Computed values

* CuSrLiCl5F (P1): HISS electron effective mass 1.61 m_0
* Ga2Sc2Y3N7 (R-3m): PET-MAD-S 1.6 (machine-learned potential) bulk modulus B_0 178 GPa
* TiZrN2 (R-3m): HSE06 hybrid DFT theoretical band gap 0.00 eV
* Ca2AuGa3 (Cm): DFT (PBEsol) Θ_D (elastic) 288.0 K
* half-Heusler TiPtGe (F-43m): r2SCAN meta-GGA lowest Γ-point phonon frequency excluding acoustic modes (imaginary reported as negative) 197.4 cm-1
* BaLaS2F (P4/nmm), -1% biaxial strain in the (100) plane: revPBE0 V/N 26.3 Å3/atom
* Zn2MgTe3 (Cmc2_1): DFT (PBEsol) theoretical min. direct gap 1.526 eV
* Ta5TiC3 (P3m1): MACE-MPA-0 (machine-learned potential) VRH shear modulus G 107.9 GPa, Hill Young's modulus E_H 284.1 GPa, single-crystal elastic constant C11 453.5 GPa, single-crystal elastic constant C12 156.9 GPa, single-crystal elastic constant C13 160.2 GPa, single-crystal elastic constant C33 469.1 GPa
* Ru4Sr2Si2AsP (Amm2), uniaxial [010] strain of -3%, laterally clamped: r2SCAN meta-GGA mean NN distance 2.502 Å, minimum first-shell coordination distance d_min of P 2.298 Å, largest P–ligand distance in the first coordination shell 2.298 Å
* MgScZr2C (P4/mmm): DFT-LDA enthalpy of formation -0.38 eV per atom
* CsYMgSe3 (Cmcm): r2SCAN meta-GGA directionally averaged hole effective mass (harmonic mean) 0.810 m_0, highest phonon frequency at q = 0 for the cell used in the calculation 346.2 cm-1
* CsCaSCl (R3m): LDA (VWN) theoretical band gap 2.87 eV
* BiNa2CsBr6 (R3), -1.2% biaxial strain parallel to (0001): MN15-L theoretical min. direct gap 4.119 eV
* Sr2Ca2Cd2As2SbP (Cm): HSE06 hybrid DFT avg. distance from Sb to its 8 NNs 3.154 Å, avg. distance from P to its 8 NNs 3.037 Å
* VScO4 (P2/c): DFT (PBEsol) directionally averaged hole effective mass (harmonic mean) 1.346 m_0, VRH shear modulus G 56.40 GPa, Hill Young's modulus E_H 151.5 GPa, VRH Poisson's ratio 0.343, longitudinal sound velocity v_l (polycrystalline) 7.320 km/s
* GaLi5O4 (P2/m): SevenNet-l3i5 (machine-learned potential) VRH shear modulus G 56.45 GPa, Hill Young's modulus E_H 141.7 GPa, VRH Poisson's ratio 0.256, longitudinal sound velocity v_l (polycrystalline) 7.238 km/s, polycrystalline transverse sound velocity 4.148 km/s, Θ_D (elastic) 671.6 K
* Sc2SbSe (R-3m): SOGGA (remark: without LO-TO splitting) highest optical phonon frequency at Γ 251 cm-1
* Bi3CuO6 (P2/m): DFT (PBEsol) (remark: without LO-TO splitting) highest optical phonon frequency at Γ 586 cm-1
* Ge9C (R3m), [0001] axis strained uniaxially by -1.6%: DFT (PBEsol) D(E) averaged from about 0.2 eV below to about 0.2 eV above E_F 0.080 states/eV per atom, strain energy E_s 2.725 meV atom⁻¹, uniaxial stress (tension positive) -2.632 GPa
* beta-TiAl2O5, [010] axis strained uniaxially by -1.2%: B1WC theoretical min. direct gap 4.824 eV
* NbTa3S8 (R-3m): r²SCAN+D3(BJ) density 6.233 g/cm3, mean NN distance 2.464 Å, lattice parameter a 6.728 Å, unit-cell parameter c 18.19 Å, ⟨d⟩ from the S site to its 3 NNs 2.467 Å
* VAu3 (R-3m): DFT (PBEsol) V/N 16.6 Å3/atom
* Ca2GeSe4 (Ama2): DFT (PBEsol) total (electronic + ionic) dielectric constant 14.6
* BeS2 (Pa-3): r2SCAN meta-GGA lowest Γ-point phonon frequency excluding acoustic modes (imaginary reported as negative) 171.9 cm-1, mean electronic dielectric constant ε_∞ 8.009, long-wavelength refractive index n_∞ averaged over polarisation directions 2.830, signed birefringence (n_ε − n_ω) 0.000